monoclinic Ta3VO10 in Pm, pressurized to 15 GPa / GLLB-SC (remark: doubtful) / average electron effective mass 2.74 m0
monoclinic Sn2Ge2SeTe3 in Cm, -1.6% axial strain in the [001] direction / r²SCAN / average electron effective mass 0.23 m0
trigonal GeBi2Sb2S7 in P3m1 / rVV10 / average electron effective mass 0.22 m0
PbBi6Se10 in R-3m / PBE+D3(BJ) (remark: doubtful: the gap is so narrow that the bands may be inverted) / average electron effective mass 0.12 m0